First-principles data

Q: What does r2SCAN meta-GGA give for the (010) ZnTi2Ge3 surface (Amm2, orthorhombic) (slab thickness = 7.3 Å) (remark: doubtful: the cells may differ in a second way, such as a distortion that only some of them made, so their differences needn't come from the stated change)?
A: The E_vac − E_F is 3.90 eV.

Q: What does DFT (PBEsol) give for P replacing Te in AuIr2Te4 (Fd-3m, cubic) (sublattice concentration 1/32)?
A: The substitutional energy is 0.17 eV.

Task: estimate the PET-OMat-S (machine-learned potential) result for Hg substituting for Ag in AgAlSiSe4 (I-4) (1 in 5).
Answer: substitutional energy 0.58 eV

Q: What does HSE06 hybrid DFT give for Zr replacing Nb in NbHf2C3 (P-3m1, trigonal) (sublattice concentration 1/4)?
A: The substitutional energy is -0.65 eV.

Q: What does BLYP give for the (110) Ru2MoTi3 surface (P4/mmm, tetragonal) (slab thickness = 8.7 Å) (remark: doubtful: it includes the strain energy of another functional's geometry)?
A: The surface energy is 1.98 J/m².

Q: What does r2SCAN meta-GGA give for the (010) surface of HfCrSi (Pnma) (3.4 Å film)?
A: The E_vac − E_F is 3.97 eV.

Q: What does r2SCAN meta-GGA give for PtPdGe2 (Pmn21)?
A: The formation energy from the elements is -0.46 eV/atom.

Q: What does PBEsol+DMFT give for the (110) TiHf4N5 surface (I4/m, tetragonal) (slab thickness = 10.0 Å)?
A: The largest paramagnetic-state d-shell local moment at long times is 0.163 μB, the max. instantaneous d moment is 1.441 μB and the quasiparticle mass enhancement 1/Z is 1.081.

Q: What does r2SCAN meta-GGA give for a neutral vacant Ge site in NaKGeO3 (Pna21, orthorhombic) (48-atom supercell)?
A: The theoretical largest eigenvalue gap in the neighborhood of the Fermi level is 2.016 eV and the theoretical HOMO-LUMO gap is 1.083 eV.

Q: What does r2SCAN meta-GGA give for a neutral Al-on-Na antisite in a sheet of NaAlP2Se6 (40-atom cell, from the pure elements) (remark: doubtful)?
A: The formation enthalpy is 3.01 eV.

Task: estimate the HSE06 hybrid DFT result for Y substituting for Ba in Rb2BaO2 (C2/m) (1 in 7) (remark: doubtful).
Answer: net spin magnetisation per cell 0.000 μB and largest single-site spin moment (m_max) 0.000 μB

Q: What does r2SCAN meta-GGA give for a neutral Ga-on-Sc antisite (site 1 of 2) in ScGaO3 (R3) (40-atom cell)?
A: The mean radial displacement of the defect's first coordination shell (positive outward) is -0.063 angstrom and the max. displacement of host atoms is 0.143 angstrom.

Q: What does N12-SX give for the (100) surface of Ge2Si3 (C2/c) (8.7 Å film, hydrogen-capped)?
A: The theoretical band gap is 2.36 eV.

Task: estimate the N12-SX result for a 2D sheet of Mo2S3Te (P2/m, monoclinic) (layer count 3) (remark: doubtful).
Answer: ionization potential 5.76 eV

Task: estimate the r2SCAN+D3(BJ)-ATM result for a neutral Mg-on-Ag antisite (8-fold site) in Mg3Ag4Al (R-3m) (32-atom cell).
Answer: electronic density of states near the Fermi level (within about 0.4 eV) 0.240 states/eV per atom

Q: What does HSE06 hybrid DFT give for the (11-20) PtMnGe surface (P-6m2, hexagonal) (slab thickness = 8.5 Å)?
A: The theoretical band gap is 0.00 eV.

Task: estimate the r2SCAN meta-GGA result for Ga12In12PN19As4 (P3m1, trigonal).
Answer: a-axis lattice constant 7.010 angstrom and cell parameter along the c axis 17.52 angstrom

Q: What does r2SCAN+SOC give for Ga replacing B in AlBNP (Pmc21, orthorhombic) (sublattice concentration 1/8)?
A: The substitutional energy is 0.22 eV.

Task: estimate the r2SCAN meta-GGA result for a neutral vacant Mn site in RhMn3Nb2 (P63/mmc, hexagonal) (36-atom supercell) (remark: doubtful: the result may have an error that comes from the set-up or the analysis).
Answer: mean radial displacement of the defect's first coordination shell (positive outward) -0.091 angstrom

Q: What does HSE06+D3(BJ) give for a 2D sheet of HgSnSe2 (R3m, rhombohedral) (layer count 2) (remark: doubtful)?
A: The conduction band minimum below the vacuum level is 4.11 eV.

Measurements on AlTa (phase not stated) find a formation enthalpy of -19.2 kcal/mol (298 K).
Q: What does SCAN+rVV10 give for AlTa (I41/amd, tetragonal) (remark: doubtful: it includes the strain energy of another functional's geometry)?
A: The formation energy from the elements is -0.20 eV/atom.

Q: What does r2SCAN meta-GGA give for Ca substituting for Cu in Cu2HgSiS4 (Pmn21) (1 in 8)?
A: The substitutional energy is -1.96 eV.

Q: What does DFT (PBEsol) give for the (100) RhTa surface (Pmma, orthorhombic) (slab thickness = 13.6 Å)?
A: The E_vac − E_F is 4.52 eV.

Q: What does DFT (PBEsol) give for the (100) ZnLiRbO2 surface (I-4m2, tetragonal) (slab thickness = 5.2 Å)?
A: The ionization potential is 3.62 eV.

Experimentally, undoped Bi2SrO6 (PbSb2O6 type, P-31m) has a band gap of 1.93 eV.
Task: estimate the r2SCAN50 result for Al replacing Bi in Bi2SrO6 (P-31m, trigonal) (sublattice concentration 1/6) (remark: doubtful).
Answer: theoretical largest eigenvalue gap in the neighborhood of the Fermi level 2.576 eV

Task: estimate the r2SCAN meta-GGA result for Nb4Ir5Zn (P4/mmm).
Answer: theoretical band gap 0.00 eV

Q: What does rVV10+SOC give for CuFeO (P4/nmm, tetragonal) (remark: not the ground state)?
A: The electronic density of states near the Fermi level (within about 0.2 eV) is 0.742 states/eV per atom, the largest single-site spin moment (m_max) is 3.147 μB and the maximum absolute site-resolved orbital moment m_orb is 0.042 μB.

Task: estimate the HSEsol result for AlIn2BAs4 (Amm2, orthorhombic).
Answer: theoretical HOMO-LUMO gap 0.198 eV

Task: estimate the HSE06 hybrid DFT result for a neutral Zn vacancy in SnZnGe2O6 (R3) (40-atom cell).
Answer: electronic density of states near the Fermi level (within about 0.4 eV) 0.037 states/eV per atom

Task: estimate the DFT-LDA result for a neutral O interstitial defect in Al6Ni5Pt (Pmmm, orthorhombic) (24-atom supercell).
Answer: electronic density of states near the Fermi level (within about 0.4 eV) 0.367 states/eV per atom

Q: What does r2SCAN+D4 give for a neutral vacant Cd site (site 4 of 6) in HgCd6Te7 (P1, triclinic) (28-atom cell, chemical potentials of the pure elements)?
A: The formation enthalpy is 2.86 eV.

Q: What does N12 give for the (010) Ga2ScN3 surface (Cmc21, orthorhombic) (slab thickness = 8.6 Å)?
A: The ionization potential is 5.16 eV.